Relaxed structures from a DFT study of Si substituting for Al at the coincidence interface of RuAl(110) with O-terminated α-quartz SiO2(0001)

They can include metastable forms and reference structures, such as a clean host or a free molecule. Learned potentials proposed many of the starting structures, and made any amorphous part.

A periodic cell (Al65O72Ru66Si31), relaxed in r2SCAN with the first 38 atoms held:
234
Lattice="0 8.4365 0 -14.9137 0 0 -0.4803 -0.4658 24.4985" pbc="T T T"
Si -7.204 1.386 21.048
Si -12.244 1.448 21.085
Si -4.684 5.603 21.059
Si -9.737 5.685 21.062
Si -2.287 1.564 21.209
Si -14.626 5.866 21.15
O -5.94 1.934 21.897
O -3.353 5.96 21.913
O -13.342 0.714 22.037
O -10.944 1.733 22.004
O -10.786 4.905 22.041
O -5.75 5.009 22.131
O -13.321 6.007 22.081
O -8.534 6.11 22.073
O -8.107 0.61 22.187
O -1.005 1.626 22.215
O -3.445 1.168 22.319
O -0.766 5.387 22.341
Al -2.356 5.418 23.339
Al -5.171 1.172 23.378
Al -14.395 1.254 23.397
Ru -10.044 3.383 23.498
Ru -6.549 3.363 23.513
Al -11.093 0.989 23.643
Al -8.234 5.227 23.639
Al -11.251 5.661 23.627
Ru -9.485 7.542 23.556
Ru -12.856 7.611 23.581
Ru -3.693 7.573 23.608
Al -8.305 1.555 23.715
Ru -0.801 3.388 23.709
Al -14.129 5.356 23.68
Ru -6.838 7.683 23.672
Al -2.236 1.227 23.808
Ru -3.743 3.349 23.796
Al -5.337 5.646 23.759
Ru -0.823 7.485 23.801
Ru -12.723 3.238 23.884
Ru -6.245 1.719 1.102
Ru -12.248 1.819 1.053
Ru -3.242 5.912 1.11
Ru -9.247 5.96 1.14
Ru -0.345 6.012 1.144
Ru -9.266 1.73 1.183
Ru -0.245 1.705 1.196
Ru -3.34 1.765 1.183
Al -7.771 3.844 1.164
Al -4.846 3.87 1.246
Ru -12.219 5.929 1.18
Ru -6.304 5.967 1.179
Al -10.742 8.052 1.158
Al -4.76 8.057 1.199
Al -1.741 3.822 1.293
Al -13.818 3.898 1.325
Al -10.64 3.878 1.316
Al -13.651 8.063 1.26
Al -7.784 8.07 1.256
Al -1.865 8.108 1.275
Al -13.691 1.731 3.317
Al -10.762 1.744 3.312
Al -7.739 1.723 3.288
Al -4.82 1.745 3.302
Al -1.792 1.73 3.296
Ru -12.233 3.847 3.345
Ru -9.224 3.828 3.347
Ru -3.294 3.838 3.309
Ru -6.297 3.861 3.291
Al -10.726 5.943 3.321
Al -4.756 5.949 3.27
Al -13.727 5.958 3.318
Al -7.795 5.969 3.31
Al -1.803 5.958 3.313
Ru -12.206 8.055 3.31
Ru -9.269 8.07 3.309
Ru -6.268 8.055 3.314
Ru -3.308 8.069 3.309
Ru -0.296 8.06 3.3
Ru -0.305 3.843 3.374
Ru -6.274 1.741 5.425
Ru -3.3 1.738 5.39
Ru -0.285 1.735 5.42
Al -10.778 3.836 5.433
Al -7.72 3.849 5.431
Al -1.824 3.845 5.431
Al -4.791 3.853 5.387
Ru -0.309 5.948 5.432
Ru -6.264 5.962 5.397
Ru -3.287 5.964 5.407
Al -13.751 8.048 5.388
Al -10.707 8.061 5.419
Al -7.793 8.067 5.413
Al -4.777 8.07 5.412
Al -1.782 8.071 5.388
Ru -12.245 1.702 5.465
Ru -9.251 1.755 5.451
Al -13.685 3.846 5.468
Ru -9.255 5.928 5.465
Ru -12.227 5.965 5.474
Al -1.809 1.767 7.43
Al -10.782 1.722 7.525
Al -7.746 1.714 7.531
Al -4.745 1.749 7.529
Ru -0.313 3.838 7.528
Ru -3.348 3.863 7.517
Al -13.772 5.914 7.525
Al -7.728 5.99 7.484
Al -4.76 5.985 7.474
Al -1.801 5.951 7.531
Ru -6.275 8.091 7.497
Ru -3.216 8.079 7.505
Al -13.74 1.759 7.573
Ru -9.217 3.834 7.589
Ru -6.288 3.84 7.586
Al -10.744 5.937 7.561
Ru -12.285 8.043 7.553
Ru -9.33 8.065 7.646
Ru -0.279 8.065 7.588
Ru -12.162 3.823 7.716
Al -4.736 8.197 9.426
Al -1.862 3.965 9.465
Si -1.792 7.988 9.503
Ru -9.306 1.662 9.607
Al -13.965 3.822 9.644
Ru -9.159 6.033 9.614
Ru -6.216 5.957 9.597
Ru -3.101 1.726 9.749
Ru -0.43 1.656 9.694
Ru -6.21 1.8 9.713
Ru -7.83 3.895 9.686
Al -4.729 3.85 9.684
Ru -12.34 5.833 9.68
Ru -13.592 8.031 9.697
Ru -11.027 8.051 9.742
Al -7.559 8.102 9.656
Ru -12.279 1.787 9.842
Ru -10.391 3.879 9.846
Ru -0.334 6.006 9.786
Ru -3.355 6.083 9.76
Al -7.808 1.877 11.514
Ru -12.22 3.596 11.47
Ru -9.284 7.896 11.46
Al -10.818 5.934 11.623
Al -4.881 6.721 11.6
Al -4.667 1.569 11.697
Al -1.963 5.671 11.739
Al -14.043 1.103 11.785
Al -1.426 2.618 11.751
Al -7.592 5.95 11.754
Al -13.607 6.28 11.93
Al -10.496 1.829 11.974
O -4.65 -0.029 12.645
O -2.246 3.994 12.664
O -7.626 4.573 12.815
O -14.471 8.016 12.796
O -8.918 2.402 12.893
O -13.532 4.638 12.86
O -11.973 6.65 12.936
O -6.285 6.7 12.881
O -14.901 2.377 12.981
O -4.517 2.666 13.047
O -10.443 0.386 13.074
O -1.808 6.652 13.154
Si -3.464 3.617 13.75
Si -8.406 3.652 13.822
Si -0.818 7.684 13.837
Si -5.711 7.913 13.805
Si -14.051 3.493 13.883
Si -11.25 7.724 13.939
O -1.673 0.542 14.339
O -6.8 0.56 14.297
O -4.182 4.954 14.31
O -9.649 4.411 14.544
O -12.913 2.69 14.738
O -12.361 0.099 14.786
O -14.975 4.322 14.919
O -10.237 6.952 14.947
O -2.726 2.88 14.984
O -7.444 3.024 14.971
O -15.039 7.013 15.139
O -4.966 7.314 15.102
Si -12.34 1.466 15.65
Si -2.108 1.516 15.563
Si -7.076 1.573 15.563
Si -9.678 5.606 15.647
Si -4.479 5.857 15.624
Si -14.658 5.621 15.837
O -10.828 1.75 16.155
O -13.091 5.68 16.215
O -8.178 5.836 16.213
O -5.719 1.69 16.418
O -0.789 1.886 16.403
O -3.101 6.037 16.437
O -8.3 1.028 16.471
O -3.197 0.863 16.566
O -5.63 5.225 16.575
O -10.628 5.166 16.877
O -13.254 1.204 16.951
Si -9.7 1.312 17.245
O -0.605 5.446 17.18
Si -7.064 5.413 17.319
Si -4.556 1.143 17.395
Si -12.106 5.423 17.468
Si -14.725 1.384 17.573
Si -2.143 5.547 17.634
O -10.113 -0.052 18.021
O -4.991 -0.247 18.076
O -7.468 4.044 18.084
O -2.596 4.088 18.125
O -0.368 -0.004 18.179
O -9.557 2.511 18.317
O -12.612 4.118 18.273
O -6.991 6.582 18.434
O -12.096 6.703 18.455
O -4.337 2.221 18.584
O -14.667 2.492 18.743
O -2.197 6.614 18.847
Si -8.565 3.482 19.149
Si -6.026 7.632 19.184
Si -11.094 7.765 19.158
Si -3.538 3.441 19.253
Si -13.64 3.559 19.385
Si -1.229 7.786 19.379
O -6.89 0.396 19.812
O -11.96 0.531 19.789
O -4.531 4.556 19.835
O -9.347 4.719 19.821
O -14.523 4.759 19.999
O -2.175 0.452 20.067
O -7.911 2.661 20.363
O -10.296 7.034 20.354
O -5.215 6.97 20.396
O -2.614 2.96 20.498
O -15.124 7.243 20.502
O -12.824 2.868 20.579

A periodic cell (Al65O72Ru66Si31), relaxed in r2SCAN with the first 38 atoms held:
234
Lattice="0 8.4365 0 -14.9137 0 0 -0.4803 -0.4658 24.4985" pbc="T T T"
Si -7.204 1.386 21.048
Si -12.244 1.448 21.085
Si -4.684 5.603 21.059
Si -9.737 5.685 21.062
Si -2.287 1.564 21.209
Si -14.626 5.866 21.15
O -5.94 1.934 21.897
O -3.353 5.96 21.913
O -13.342 0.714 22.037
O -10.944 1.733 22.004
O -10.786 4.905 22.041
O -5.75 5.009 22.131
O -13.321 6.007 22.081
O -8.534 6.11 22.073
O -8.107 0.61 22.187
O -1.005 1.626 22.215
O -3.445 1.168 22.319
O -0.766 5.387 22.341
Al -2.356 5.418 23.339
Al -5.171 1.172 23.378
Al -14.395 1.254 23.397
Ru -10.044 3.383 23.498
Ru -6.549 3.363 23.513
Al -11.093 0.989 23.643
Al -8.234 5.227 23.639
Al -11.251 5.661 23.627
Ru -9.485 7.542 23.556
Ru -12.856 7.611 23.581
Ru -3.693 7.573 23.608
Al -8.305 1.555 23.715
Ru -0.801 3.388 23.709
Al -14.129 5.356 23.68
Ru -6.838 7.683 23.672
Al -2.236 1.227 23.808
Ru -3.743 3.349 23.796
Al -5.337 5.646 23.759
Ru -0.823 7.485 23.801
Ru -12.723 3.238 23.884
Ru -6.243 1.718 1.103
Ru -12.247 1.817 1.054
Ru -3.241 5.912 1.11
Ru -9.246 5.959 1.14
Ru -0.343 6.011 1.145
Ru -9.264 1.729 1.183
Ru -0.244 1.703 1.196
Ru -3.339 1.763 1.183
Al -7.769 3.843 1.164
Al -4.846 3.869 1.246
Ru -12.217 5.929 1.181
Ru -6.304 5.967 1.179
Al -10.741 8.051 1.161
Al -4.759 8.056 1.2
Al -1.741 3.821 1.293
Al -13.815 3.897 1.322
Al -10.639 3.876 1.313
Al -13.649 8.062 1.261
Al -7.781 8.069 1.258
Al -1.864 8.107 1.276
Al -13.692 1.731 3.321
Al -10.758 1.742 3.312
Al -7.737 1.721 3.287
Al -4.815 1.744 3.307
Al -1.79 1.73 3.297
Ru -12.23 3.846 3.343
Ru -9.224 3.827 3.344
Ru -3.293 3.836 3.309
Ru -6.294 3.858 3.291
Al -10.722 5.943 3.323
Al -4.754 5.947 3.271
Al -13.726 5.958 3.32
Al -7.794 5.967 3.308
Al -1.8 5.957 3.308
Ru -12.207 8.055 3.314
Ru -9.266 8.069 3.311
Ru -6.263 8.053 3.319
Ru -3.308 8.068 3.31
Ru -0.293 8.061 3.302
Ru -0.301 3.842 3.37
Ru -6.274 1.736 5.425
Ru -3.29 1.741 5.397
Ru -0.288 1.737 5.427
Al -10.771 3.837 5.431
Al -7.725 3.845 5.422
Al -1.817 3.843 5.421
Al -4.791 3.851 5.389
Ru -6.266 5.959 5.396
Ru -3.277 5.961 5.403
Ru -0.313 5.952 5.432
Al -13.758 8.05 5.4
Al -10.7 8.059 5.42
Al -7.786 8.065 5.422
Al -4.77 8.07 5.425
Al -1.783 8.074 5.386
Ru -12.239 1.701 5.464
Ru -9.248 1.752 5.454
Al -13.679 3.847 5.459
Ru -9.249 5.928 5.468
Ru -12.224 5.966 5.472
Al -4.764 5.995 7.441
Al -10.776 1.725 7.529
Al -7.738 1.709 7.534
Al -4.746 1.734 7.504
Al -1.81 1.759 7.471
Ru -0.308 3.848 7.504
Ru -3.351 3.871 7.519
Al -13.764 5.918 7.521
Al -7.718 5.984 7.494
Ru -12.274 8.044 7.55
Ru -6.274 8.082 7.523
Ru -3.217 8.073 7.503
Al -13.729 1.763 7.563
Ru -9.204 3.831 7.594
Ru -6.283 3.835 7.591
Al -10.739 5.933 7.559
Al -1.8 5.964 7.565
Ru -0.277 8.068 7.586
Ru -12.154 3.824 7.705
Ru -9.327 8.063 7.656
Al -4.701 8.2 9.437
Si -4.747 3.819 9.517
Al -1.823 3.963 9.453
Ru -9.291 1.655 9.607
Al -13.934 3.829 9.621
Ru -6.183 5.903 9.612
Ru -9.154 6.033 9.613
Ru -0.388 1.716 9.667
Ru -6.192 1.838 9.715
Ru -7.853 3.889 9.708
Ru -12.328 5.845 9.678
Ru -13.616 8.036 9.678
Al -1.82 8.022 9.679
Ru -11.028 8.055 9.741
Al -7.535 8.088 9.681
Ru -3.183 1.845 9.752
Ru -10.394 3.877 9.846
Ru -3.429 5.962 9.767
Ru -0.305 5.97 9.79
Ru -12.277 1.781 9.853
Al -7.8 1.855 11.52
Ru -12.215 3.599 11.472
Ru -9.288 7.902 11.466
Al -10.814 5.932 11.626
Al -4.885 6.749 11.624
Al -4.667 1.585 11.721
Al -1.5 2.575 11.716
Al -1.959 5.659 11.724
Al -14.083 1.101 11.774
Al -7.601 5.963 11.753
Al -13.61 6.271 11.93
Al -10.489 1.832 11.974
O -2.27 3.987 12.647
O -4.659 -0.025 12.661
O -7.618 4.567 12.794
O -14.481 8.015 12.797
O -8.912 2.396 12.895
O -13.54 4.627 12.854
O -11.98 6.647 12.934
O -6.301 6.711 12.89
O -14.934 2.37 12.96
O -10.456 0.389 13.074
O -4.55 2.671 13.079
O -1.823 6.655 13.136
Si -3.476 3.624 13.749
Si -8.4 3.656 13.811
Si -0.831 7.678 13.833
Si -5.727 7.919 13.821
Si -14.08 3.478 13.865
Si -11.259 7.723 13.938
O -1.684 0.535 14.342
O -6.81 0.571 14.304
O -4.181 4.968 14.312
O -9.643 4.422 14.527
O -12.94 2.672 14.718
O -12.37 0.089 14.791
O -14.991 4.313 14.908
O -10.241 6.954 14.943
O -2.727 2.886 14.977
O -7.443 3.039 14.971
O -15.055 6.999 15.13
O -4.983 7.317 15.115
Si -12.357 1.463 15.643
Si -2.119 1.519 15.56
Si -7.086 1.588 15.568
Si -9.682 5.607 15.64
Si -4.487 5.86 15.63
Si -14.67 5.608 15.829
O -10.847 1.758 16.153
O -13.103 5.671 16.209
O -8.185 5.838 16.215
O -5.734 1.698 16.431
O -0.803 1.886 16.406
O -3.111 6.044 16.445
O -8.317 1.045 16.466
O -3.212 0.869 16.559
O -5.637 5.22 16.576
O -13.267 1.205 16.947
O -10.638 5.159 16.862
Si -9.718 1.32 17.242
O -0.614 5.435 17.175
Si -7.071 5.411 17.319
Si -4.566 1.144 17.398
Si -12.113 5.419 17.46
Si -14.736 1.384 17.573
Si -2.149 5.544 17.635
O -10.124 -0.049 18.015
O -4.998 -0.249 18.073
O -7.478 4.039 18.079
O -2.606 4.084 18.121
O -0.375 -0.006 18.178
O -9.572 2.513 18.32
O -12.617 4.115 18.269
O -6.994 6.576 18.438
O -12.098 6.699 18.447
O -4.342 2.215 18.592
O -14.673 2.49 18.745
O -2.195 6.606 18.852
Si -8.572 3.479 19.148
Si -6.029 7.629 19.185
Si -11.099 7.762 19.154
Si -3.542 3.438 19.254
Si -13.643 3.558 19.383
Si -1.231 7.783 19.381
O -6.892 0.393 19.813
O -11.964 0.527 19.791
O -4.533 4.553 19.837
O -9.347 4.718 19.822
O -14.523 4.759 19.999
O -2.177 0.449 20.069
O -10.297 7.032 20.349
O -7.913 2.658 20.359
O -5.214 6.97 20.395
O -2.613 2.96 20.497
O -15.122 7.244 20.503
O -12.823 2.867 20.576

A periodic cell (Al65O72Ru66Si31), relaxed in r2SCAN with the first 38 atoms held:
234
Lattice="0 8.4365 0 -14.9137 0 0 -0.4803 -0.4658 24.4985" pbc="T T T"
Si -7.204 1.386 21.048
Si -12.244 1.448 21.085
Si -4.684 5.603 21.059
Si -9.737 5.685 21.062
Si -2.287 1.564 21.209
Si -14.626 5.866 21.15
O -5.94 1.934 21.897
O -3.353 5.96 21.913
O -13.342 0.714 22.037
O -10.944 1.733 22.004
O -10.786 4.905 22.041
O -5.75 5.009 22.131
O -13.321 6.007 22.081
O -8.534 6.11 22.073
O -8.107 0.61 22.187
O -1.005 1.626 22.215
O -3.445 1.168 22.319
O -0.766 5.387 22.341
Al -2.356 5.418 23.339
Al -5.171 1.172 23.378
Al -14.395 1.254 23.397
Ru -10.044 3.383 23.498
Ru -6.549 3.363 23.513
Al -11.093 0.989 23.643
Al -8.234 5.227 23.639
Al -11.251 5.661 23.627
Ru -9.485 7.542 23.556
Ru -12.856 7.611 23.581
Ru -3.693 7.573 23.608
Al -8.305 1.555 23.715
Ru -0.801 3.388 23.709
Al -14.129 5.356 23.68
Ru -6.838 7.683 23.672
Al -2.236 1.227 23.808
Ru -3.743 3.349 23.796
Al -5.337 5.646 23.759
Ru -0.823 7.485 23.801
Ru -12.723 3.238 23.884
Ru -6.247 1.712 1.101
Ru -12.249 1.812 1.052
Ru -3.244 5.905 1.108
Ru -9.249 5.954 1.139
Ru -0.347 6.006 1.143
Ru -9.266 1.722 1.182
Ru -0.247 1.695 1.194
Ru -3.343 1.757 1.181
Al -7.774 3.839 1.16
Al -4.851 3.862 1.241
Ru -12.219 5.922 1.178
Ru -6.306 5.961 1.177
Al -10.744 8.046 1.159
Al -4.762 8.05 1.199
Al -1.742 3.814 1.289
Al -13.819 3.89 1.321
Al -10.639 3.869 1.313
Al -13.651 8.055 1.258
Al -7.784 8.062 1.256
Al -1.868 8.1 1.273
Al -13.693 1.717 3.314
Al -10.763 1.729 3.308
Al -7.741 1.707 3.287
Al -4.825 1.731 3.301
Al -1.8 1.716 3.289
Ru -12.234 3.832 3.338
Ru -9.224 3.815 3.344
Ru -6.303 3.846 3.286
Ru -3.301 3.824 3.299
Al -13.731 5.944 3.312
Al -10.726 5.93 3.318
Al -4.763 5.936 3.266
Al -1.806 5.944 3.305
Al -7.797 5.957 3.305
Ru -12.212 8.039 3.311
Ru -6.269 8.041 3.316
Ru -0.298 8.049 3.299
Ru -9.272 8.057 3.308
Ru -3.311 8.055 3.308
Ru -0.308 3.826 3.368
Ru -6.28 1.719 5.427
Ru -3.305 1.715 5.385
Ru -0.3 1.714 5.409
Al -10.773 3.815 5.423
Al -7.725 3.828 5.429
Al -4.8 3.831 5.372
Al -1.843 3.823 5.41
Ru -6.273 5.942 5.396
Ru -3.294 5.945 5.391
Ru -0.317 5.925 5.419
Al -13.767 8.029 5.405
Al -10.711 8.04 5.419
Al -7.797 8.048 5.417
Al -1.781 8.047 5.388
Al -4.778 8.051 5.418
Ru -12.245 1.676 5.451
Ru -9.25 1.734 5.45
Al -13.682 3.821 5.453
Ru -12.234 5.948 5.462
Ru -9.255 5.91 5.461
Al -1.819 1.721 7.44
Al -13.753 1.72 7.534
Al -10.776 1.692 7.505
Al -7.755 1.685 7.539
Al -4.751 1.719 7.529
Ru -3.368 3.837 7.491
Ru -0.338 3.818 7.48
Al -13.775 5.879 7.515
Al -10.736 5.911 7.539
Al -1.829 5.937 7.527
Al -7.739 5.967 7.495
Al -4.768 5.96 7.457
Ru -3.226 8.049 7.489
Ru -6.28 8.063 7.501
Ru -9.212 3.814 7.599
Ru -6.294 3.811 7.583
Ru -12.302 8.004 7.573
Ru -9.34 8.036 7.648
Ru -0.274 8.019 7.613
Ru -12.147 3.798 7.675
Al -1.89 3.922 9.428
Al -4.709 8.176 9.424
Al -13.945 3.722 9.517
Ru -9.315 1.614 9.623
Ru -6.212 5.933 9.596
Ru -9.186 5.991 9.649
Al -7.551 8.064 9.648
Ru -0.426 1.676 9.656
Ru -6.222 1.762 9.722
Al -4.751 3.805 9.683
Ru -7.81 3.869 9.69
Ru -12.319 5.779 9.686
Ru -13.62 7.982 9.731
Al -1.812 7.969 9.682
Ru -12.272 1.699 9.755
Ru -3.135 1.757 9.764
Ru -0.354 5.872 9.771
Ru -3.413 5.998 9.771
Ru -11.04 7.996 9.752
Ru -10.366 3.813 9.856
Ru -12.247 3.438 11.37
Si -13.792 5.505 11.449
Ru -9.284 7.924 11.424
Al -7.808 1.896 11.533
Al -4.888 6.733 11.62
Al -4.662 1.559 11.723
Al -1.536 2.595 11.735
Al -10.859 5.902 11.67
Al -7.583 5.95 11.739
Al -14.069 1.194 11.79
Al -2.005 5.687 11.759
Al -10.487 1.817 12.077
O -2.31 4.018 12.649
O -4.654 -0.044 12.667
O -7.589 4.552 12.774
O -14.534 -0.088 12.885
O -8.904 2.421 12.931
O -14.994 2.505 12.93
O -13.475 4.612 12.866
O -6.315 6.718 12.885
O -10.349 0.344 13.106
O -4.544 2.654 13.08
O -1.741 6.709 13.114
O -11.579 6.426 13.177
Si -3.499 3.632 13.764
Si -8.371 3.686 13.834
Si -0.797 7.783 13.821
Si -5.729 7.914 13.826
Si -14.097 3.486 13.897
Si -11.081 7.67 14.043
O -6.801 0.581 14.303
O -4.215 4.977 14.308
O -1.778 0.553 14.363
O -9.578 4.499 14.551
O -12.984 2.625 14.713
O -12.26 0.048 14.802
O -14.962 4.393 14.899
O -2.746 2.926 15.006
O -7.405 3.056 14.978
O -15.032 7.085 15.131
O -10.023 7.091 15.145
O -5.01 7.305 15.133
Si -12.348 1.425 15.633
Si -2.137 1.547 15.576
Si -7.078 1.594 15.57
Si -4.47 5.862 15.644
Si -9.597 5.643 15.712
Si -14.641 5.696 15.818
O -10.858 1.79 16.168
O -13.075 5.71 16.211
O -8.097 5.776 16.291
O -5.733 1.689 16.443
O -0.794 1.907 16.39
O -3.071 6.052 16.415
O -8.32 1.068 16.456
O -3.205 0.905 16.607
O -5.558 5.198 16.646
O -13.273 1.161 16.926
O -10.607 5.166 16.881
Si -9.717 1.34 17.239
O -0.585 5.481 17.165
Si -4.568 1.16 17.424
Si -6.991 5.37 17.392
Si -12.089 5.435 17.459
Si -14.733 1.386 17.554
Si -2.123 5.557 17.62
O -10.106 -0.02 18.035
O -4.982 -0.239 18.099
O -2.583 4.097 18.117
O -0.387 0.01 18.177
O -7.398 4.003 18.156
O -9.555 2.541 18.309
O -12.602 4.134 18.27
O -12.079 6.711 18.45
O -6.948 6.549 18.495
O -4.356 2.243 18.608
O -14.65 2.497 18.721
O -2.196 6.611 18.844
Si -8.559 3.478 19.167
Si -3.526 3.456 19.25
Si -6.007 7.637 19.212
Si -11.085 7.774 19.159
Si -13.631 3.564 19.374
Si -1.233 7.787 19.377
O -6.887 0.405 19.809
O -11.963 0.529 19.794
O -4.519 4.577 19.826
O -9.336 4.728 19.819
O -14.519 4.756 20.002
O -2.181 0.446 20.074
O -7.952 2.649 20.399
O -10.293 7.039 20.358
O -5.199 6.995 20.436
O -2.609 2.963 20.497
O -15.125 7.242 20.5
O -12.822 2.868 20.574

A periodic cell (Al65O72Ru66Si31), relaxed in r2SCAN with the first 38 atoms held:
234
Lattice="0 8.4365 0 -14.9137 0 0 -0.4803 -0.4658 24.4985" pbc="T T T"
Si -7.204 1.386 21.048
Si -12.244 1.448 21.085
Si -4.684 5.603 21.059
Si -9.737 5.685 21.062
Si -2.287 1.564 21.209
Si -14.626 5.866 21.15
O -5.94 1.934 21.897
O -3.353 5.96 21.913
O -13.342 0.714 22.037
O -10.944 1.733 22.004
O -10.786 4.905 22.041
O -5.75 5.009 22.131
O -13.321 6.007 22.081
O -8.534 6.11 22.073
O -8.107 0.61 22.187
O -1.005 1.626 22.215
O -3.445 1.168 22.319
O -0.766 5.387 22.341
Al -2.356 5.418 23.339
Al -5.171 1.172 23.378
Al -14.395 1.254 23.397
Ru -10.044 3.383 23.498
Ru -6.549 3.363 23.513
Al -11.093 0.989 23.643
Al -8.234 5.227 23.639
Al -11.251 5.661 23.627
Ru -9.485 7.542 23.556
Ru -12.856 7.611 23.581
Ru -3.693 7.573 23.608
Al -8.305 1.555 23.715
Ru -0.801 3.388 23.709
Al -14.129 5.356 23.68
Ru -6.838 7.683 23.672
Al -2.236 1.227 23.808
Ru -3.743 3.349 23.796
Al -5.337 5.646 23.759
Ru -0.823 7.485 23.801
Ru -12.723 3.238 23.884
Ru -6.243 1.72 1.103
Ru -12.247 1.82 1.054
Ru -3.241 5.912 1.11
Ru -9.246 5.961 1.14
Ru -0.343 6.014 1.145
Ru -9.264 1.731 1.183
Ru -0.244 1.704 1.196
Ru -3.338 1.765 1.184
Al -7.769 3.845 1.164
Al -4.845 3.871 1.247
Ru -12.217 5.93 1.18
Ru -6.303 5.968 1.179
Al -10.741 8.053 1.159
Al -4.759 8.057 1.199
Al -1.74 3.823 1.293
Al -13.816 3.899 1.324
Al -10.638 3.878 1.315
Al -13.648 8.064 1.26
Al -7.78 8.07 1.258
Al -1.865 8.109 1.276
Al -13.691 1.733 3.321
Al -10.758 1.745 3.311
Al -7.736 1.721 3.287
Al -4.814 1.747 3.307
Al -1.79 1.731 3.297
Ru -12.23 3.848 3.344
Ru -9.22 3.829 3.347
Ru -3.291 3.838 3.309
Ru -6.295 3.86 3.292
Al -10.722 5.944 3.321
Al -4.753 5.948 3.271
Al -13.725 5.96 3.319
Al -7.792 5.97 3.306
Al -1.799 5.96 3.308
Ru -12.206 8.057 3.312
Ru -9.266 8.071 3.309
Ru -6.26 8.055 3.321
Ru -3.308 8.07 3.311
Ru -0.292 8.063 3.3
Ru -0.301 3.843 3.373
Ru -6.272 1.735 5.427
Ru -3.289 1.74 5.397
Ru -0.287 1.738 5.425
Al -10.768 3.838 5.432
Al -7.716 3.848 5.433
Al -1.82 3.845 5.431
Al -4.791 3.853 5.383
Ru -6.265 5.968 5.395
Ru -3.274 5.965 5.403
Ru -0.312 5.953 5.431
Al -13.752 8.051 5.396
Al -10.702 8.061 5.417
Al -7.788 8.069 5.417
Al -4.763 8.072 5.429
Al -1.782 8.076 5.385
Ru -12.238 1.704 5.463
Ru -9.246 1.755 5.453
Al -13.679 3.849 5.463
Ru -9.248 5.93 5.463
Ru -12.222 5.966 5.471
Al -4.759 5.965 7.435
Al -10.775 1.723 7.527
Al -7.736 1.707 7.531
Al -4.742 1.762 7.509
Al -1.807 1.755 7.467
Ru -0.309 3.847 7.511
Ru -3.345 3.867 7.509
Al -13.763 5.916 7.519
Al -7.724 5.991 7.484
Ru -6.247 8.085 7.537
Ru -3.232 8.078 7.532
Al -13.726 1.765 7.561
Ru -9.203 3.83 7.596
Ru -6.287 3.837 7.592
Al -10.735 5.937 7.555
Al -1.799 5.969 7.562
Ru -12.274 8.045 7.552
Ru -9.324 8.065 7.645
Ru -0.269 8.068 7.573
Ru -12.147 3.826 7.706
Si -4.708 8.213 9.368
Al -1.868 3.958 9.451
Ru -9.292 1.661 9.604
Al -13.927 3.825 9.618
Ru -9.159 6.024 9.611
Ru -6.193 5.989 9.583
Ru -6.185 1.733 9.709
Ru -0.385 1.728 9.664
Al -4.745 3.836 9.682
Ru -7.816 3.895 9.699
Ru -12.325 5.843 9.674
Ru -13.613 8.033 9.684
Al -1.739 8.016 9.683
Ru -11.025 8.051 9.744
Al -7.586 8.092 9.659
Ru -3.169 1.731 9.759
Ru -12.274 1.779 9.848
Ru -10.385 3.872 9.849
Ru -0.304 5.946 9.789
Ru -3.422 6.091 9.752
Al -7.793 1.889 11.503
Ru -12.213 3.595 11.471
Ru -9.293 7.89 11.466
Al -10.818 5.926 11.629
Al -4.887 6.83 11.58
Al -4.663 1.593 11.721
Al -1.5 2.578 11.715
Al -1.973 5.67 11.714
Al -7.589 5.948 11.739
Al -14.083 1.1 11.772
Al -13.613 6.272 11.927
Al -10.484 1.834 11.971
O -2.277 3.992 12.637
O -4.65 -0.005 12.663
O -7.599 4.58 12.817
O -14.484 8.015 12.796
O -8.903 2.408 12.886
O -13.539 4.626 12.852
O -11.982 6.649 12.933
O -6.299 6.742 12.851
O -14.938 2.37 12.958
O -10.451 0.393 13.074
O -4.559 2.686 13.074
O -1.825 6.652 13.135
Si -3.477 3.63 13.747
Si -8.396 3.661 13.815
Si -0.833 7.675 13.832
Si -5.727 7.927 13.812
Si -14.081 3.478 13.862
Si -11.257 7.725 13.935
O -1.686 0.531 14.342
O -6.812 0.575 14.301
O -4.179 4.969 14.318
O -9.645 4.422 14.526
O -12.941 2.671 14.715
O -12.368 0.09 14.788
O -14.992 4.312 14.906
O -10.239 6.956 14.94
O -2.725 2.882 14.967
O -7.448 3.038 14.978
O -15.054 6.997 15.128
O -4.992 7.315 15.105
Si -12.357 1.464 15.641
Si -2.12 1.518 15.557
Si -7.089 1.585 15.569
Si -9.683 5.609 15.638
Si -4.489 5.864 15.631
Si -14.672 5.607 15.827
O -10.848 1.758 16.152
O -13.106 5.668 16.21
O -8.186 5.838 16.214
O -5.737 1.694 16.431
O -0.805 1.886 16.404
O -3.114 6.054 16.448
O -8.319 1.039 16.465
O -3.215 0.871 16.557
O -5.638 5.224 16.578
O -13.269 1.205 16.944
O -10.639 5.162 16.861
Si -9.719 1.319 17.241
O -0.618 5.436 17.172
Si -7.073 5.412 17.32
Si -4.567 1.144 17.398
Si -12.114 5.419 17.46
Si -14.737 1.385 17.571
Si -2.152 5.547 17.634
O -10.125 -0.049 18.015
O -4.997 -0.25 18.073
O -7.477 4.041 18.081
O -2.611 4.087 18.117
O -0.376 -0.005 18.178
O -9.57 2.514 18.318
O -12.615 4.116 18.271
O -6.997 6.579 18.438
O -12.101 6.7 18.446
O -4.343 2.215 18.591
O -14.672 2.492 18.742
O -2.194 6.606 18.854
Si -8.572 3.479 19.148
Si -6.03 7.629 19.185
Si -11.1 7.762 19.154
Si -3.543 3.438 19.253
Si -13.643 3.558 19.383
Si -1.23 7.783 19.382
O -6.89 0.395 19.813
O -11.964 0.527 19.791
O -4.533 4.553 19.838
O -9.348 4.717 19.822
O -14.523 4.759 19.999
O -2.177 0.448 20.07
O -10.299 7.031 20.348
O -7.915 2.657 20.36
O -5.215 6.969 20.395
O -2.612 2.959 20.494
O -15.121 7.244 20.503
O -12.825 2.866 20.576
